Computed values

We ran r2SCAN on MgS₂Zn (space group Pmc2₁, No. 26) (remark: signs depend on the cell's orientation) and found that its ions' part of the Pockels coefficient (r33) is 0.28 pm/V, its ions' part of the Pockels coefficient (r42) is -0.06 pm/V, its ions' part of the Pockels coefficient (r13) is -0.02 pm/V, its ions' part of the Pockels coefficient (r23) is -0.14 pm/V and its ions' part of the Pockels coefficient (r51) is -0.08 pm/V.

We ran r2SCAN on AsCrFeO₃Sr₂ (space group P4/nmm, No. 129) and found that its magnetic moment is 0.00 μB per atom.

We ran r2SCAN on La₂O₉Si₃ (space group P6₃/m, No. 176) (at a temperature of 600 K) and found that its frequency below which heat is carried (50%) is 65 cm-1 and its frequency below which heat is carried (90%) is 445 cm-1.

When p-type conduction in As₂BeGe (space group I4̄2d, No. 122) is calculated with HSE06 with spin–orbit coupling, the Seebeck coefficient at 900 K (doping 1e+18 per cm³) is 605 μV/K, the Seebeck coefficient at 900 K (doping 1e+19 per cm³) is 410 μV/K, the Seebeck coefficient at 900 K (doping 1e+20 per cm³) is 226 μV/K and the Seebeck coefficient at 900 K (doping 1e+21 per cm³) is 92 μV/K.

We ran r2SCAN on BaO₆RhSb (space group P312, No. 149) (at a temperature of 600 K) and found that its lattice thermal conductivity is 2.4 W/(m K), its isotopically pure lattice thermal conductivity is 2.4 W/(m K), its lattice thermal conductivity in 100 nm grains is 2.1 W/(m K), its lattice thermal diffusivity is 0.97 mm²/s, its isochoric heat capacity is 2.49 MJ/(m³ K) and its heat capacity weighted anharmonic linewidth percent of frequency is 3.8.

When La₂O₄ (space group Amm2, No. 38) is calculated with r2SCAN, the static dielectric constant is 16.3.

When Al₃Zr₄ (space group P6/mmm, No. 191) is calculated with r2SCAN, the rms displacement at 298 K (Zr, c) is 0.065 Å, the rms displacement at 298 K (Zr, perpendicular to c) is 0.066 Å, the rms displacement at 298 K (Al, c) is 0.084 Å and the rms displacement at 298 K (Al, perpendicular to c) is 0.070 Å.

We ran HSE06 with spin–orbit coupling on p-type conduction in H₃KNO₃P (space group P2₁/c, No. 14) (remark: The holes are so heavy that they may hop rather than move in bands, which the calculation assumes) and found that its highest power factor over relaxation time (300 K) is 2.4 ×10¹⁰ W/(m K² s), its highest power factor over relaxation time (600 K) is 1.6 ×10¹⁰ W/(m K² s) and its highest power factor over relaxation time (900 K) is 1.2 ×10¹⁰ W/(m K² s).

When La₂N₇P₃ (space group C2/c, No. 15) is calculated with r2SCAN, the formation energy is -1.26 eV per atom.

When CoInS₃Ti (space group P2₁/m, No. 11) is calculated with r²SCAN+rVV10 (remark: without LO-TO splitting), the highest zone-center phonon is 378 cm⁻¹.

We ran r²SCAN+U on Al₂MnO₄ (space group Imma, No. 74) (at a temperature of 300 K) and found that its frequency below which heat is carried (50%) is 94 cm-1 and its frequency below which heat is carried (90%) is 284 cm-1.

When MgBeSi2P4 (space group I-4) is calculated with r²SCAN with spin–orbit coupling, the undoped Seebeck coefficient (900 K) is -290 μV/K.